First-principles data

Crystal, Case, Theory, "On-site force constant (stiffest axis, with all other atoms held) [eV/Å²]", "On-site force constant (middle axis, with all other atoms held) [eV/Å²]", "On-site force constant (softest axis, with all other atoms held) [eV/Å²]"
4H-SiC, "F_C–Mg_Si complex, 4H polytype, charge -1, Cs symmetry, atom: the defect's F, with 1 Si and 1 Mg as neighbours", r2SCAN, 30.3, 6.22, 3.56